Calculated properties

B2Hf3N2 in P6_3/mmc, partner: Cu(111)
functional: r2SCAN+rVV10
r2SCAN+rVV10 work of adhesion W_ad with Cu(111): 3.19 J/m2
wetting ratio W_ad/2γ with Cu(111) (r²SCAN+rVV10): 0.86
interfacial energy γ with the copper (111) surface calculated using r2SCAN+rVV10: 1.99 J/m2

CoSi3Ta8 in Cmme, partner: Cu(111)
functional: r2SCAN+rVV10
r2SCAN+rVV10 work of adhesion W_ad with Cu(111): 4.49 J/m2
wetting ratio W_ad/2γ with Cu(111) (r²SCAN+rVV10): 1.21